Computed values

| Formula | Case | Functional | Remark | Result |
|---|---|---|---|---|
| the reaction AlH3Cl* → AlH2Cl* + H* on Al-terminated D023-ZrAl3(110) | - | RPBE//rev-vdW-DF2 | - | activation energy (E_a) relative to the adsorbed reactant state 0.07 eV |
| AlHCl(ads) → AlH(ads) + Cl(ads) on RuAl(110) with mixed Al/Ru termination | - | optB88-vdW//rev-vdW-DF2 | the same calculation in rev-vdW-DF2 missed its lab check | activation energy (E_a) relative to the adsorbed reactant state 0.80 eV |
| reaction Hf(N(CH3)2)3(NH3)(Cp)* → Hf(N(CH3)2)3(Cp)* + NH3* on Hf/N-terminated HfN(100) | - | rev-vdW-DF2 | this method missed its lab check | activation energy (E_a) relative to the adsorbed reactant state 0.19 eV |
| SiH2Cl2* → SiHCl2* + H* on the Si-terminated NiSi2(111) surface with 1.7 PF3/nm² preadsorbed | in-plane cell area 1.15 nm² | optB88-vdW//rev-vdW-DF2 | the same calculation in rev-vdW-DF2 missed its lab check on clean surfaces' barriers; an adsorbed state may be short-lived | activation energy (E_a) relative to the adsorbed reactant state 0.51 eV; reverse activation energy relative to the separately adsorbed products 1.38 eV |